Calculated properties

Compound & Space group & Case & Method & Remark & Result \\
\hline
zinc-blende SiSn & - & biaxially strained by -0.75% in the (111) plane & GLLB-SC & doubtful & mean electron mass 0.14 electron masses \\
PdCo$_6$Rh & P$\bar{6}$m2 & - & DFT-LDA & - & net moment 1.39 μB per atom \\
PbCu$_4$SiS$_4$Se$_2$ & Cm & - & r²SCAN+SOC & - & density of states within about 0.4 eV of the Fermi level 0.315 states/eV per atom \\
MnB$_2$GeO$_6$ & R$\bar{3}$ & FM ordering & r²SCAN & - & computed band gap 3.16 eV \\